Calculations on V5CN4 in R-3m with DFT (PBEsol) yield a cell volume per atom of 8.5 Å³/atom.